Computed values

| formula | case | method | remark | Zn 1s binding energy shift in the initial-state approximation, relative to the Zn mean in the pristine film [eV] | Zn 1s binding energy shift in the initial-state approximation, relative to the same atom without the defect [eV] |
|---|---|---|---|---|---|
| InGaZnO₄ (amorphous) | Zn atom (neighbours O at 1.95, 1.96 and 2.01 Å; H at 1.64 Å; nearest metal Ga at 2.83 Å; 1.64 Å from the defect) at interstitial H (charge -1; as H on metal; nearest metals Zn at 1.7 Å, Ga at 1.7 Å, Ga at 3.1 Å, In at 3.4 Å and In at 3.4 Å) | DFT (r2SCAN) | not checked against measurements; a learned potential made the glass; usually not the lowest form at this charge; includes a lasting rearrangement of the glass; without the cell's charged background, about 0.2 eV higher per unit of positive charge; with the core hole its sign may differ | 0.36 | -0.15 |